First-principles data

* Hf(NMe2)4 adsorbed on 4H-SiC(000-1), with one H on each top C atom, non-dissociative adsorption, θ = 1.02 nm⁻²: r2SCAN+rVV10 shortest nonbonded C···H distance between adsorbate C and surface H 2.63 Å, largest change in Hf–N bond distance upon adsorption 0.012 Å